Calculated properties

crystal & theory & remark & result & measured \\
\hline
HfO$_{2}$(100) (P4$_{2}$/nmc) covered by ZrO$_{2}$(100) (P4$_{2}$/nmc), coincidence cell 3 & r2SCAN+rVV10 & - & interface separation energy 3.58 J/m^2; shortest film–substrate distance 2.07 Å; interface dipole Δ -0.241 eV & - \\
Cu(001)–corundum-type Al$_{2}$O$_{3}$(0001) interface & r2SCAN+rVV10 & this method failed a lab check: a work of adhesion's change between two substrates & work of interfacial separation per unit area 1.26 J/m^2; work of adhesion (limited to the metal's work of cohesion) 1.26 J/m^2; equilibrium contact angle 112 ° & Cu on Al2O3: work of adhesion 0.49 J/m² (liquid metal, sessile drop) \\
C2/m TiO(001) on P2/c Lu2WO6(100) & r2SCAN+rVV10 with HSE06 band edges & this method failed a lab check: a barrier's change between two metals on one substrate & n-type barrier height 0.404 eV; p-type barrier height 4.34 eV & - \\
Ir$_{3}$Si(101) (I4/mcm)/SiO$_{2}$(10-10) (P3$_{2}$21) & r2SCAN+rVV10 with HSE06 band edges & this method failed a lab check: a barrier's change between two metals on one substrate & n-type barrier height 4.01 eV; p-type barrier height 3.85 eV & - \\